Simulation summary

Compound, Symmetry, System, Functional, Remark, Result
AgAs3Rb2Se6, P21/c, As on the Ag site, DD-RSH-CAM, further charges may be stable, (0/2+) level relative to the valence band maximum 1.05 eV; (0/2+) level's depth below the conduction band minimum 1.58 eV
AlLa3MgS7, P63, "Zr replacing La, growth conditions giving the lowest defect formation energy", r2SCAN with HSE06 band edges, -, ΔHf (EF = E_VBM + Eg/2) 0.92 eV